At the PBEsol on HSE06 geometries level, the (Li_{Mg} + N_{O}) complex in MgO (Fm-3m) (charge +3, spin 1/2, about Cs symmetry, nucleus: Mg with 6 O at 2.03 to 2.38 Å, 3.3 Å from the atom with the most spin, mean of 2 alike) (remark: the isotropic part lacks core polarization) shows an isotropic part of the ²⁵Mg hyperfine tensor of -0.53 MHz and a b(²⁵Mg) = (A∥ − a)/2 of -0.22 MHz.